[HSE06 on r²SCAN+rVV10 geometries] wurtzite AlN doped with Zr (6.25% of cation sites), charge-compensated by cation vacancies (2.08% of cation sites), (0001) epitaxial film, -1% biaxial strain, alloy modeled by one Al44Zr3N48 SQS (remark: this method missed its lab check): computed E_gap (counting any defect levels) = 3.70 eV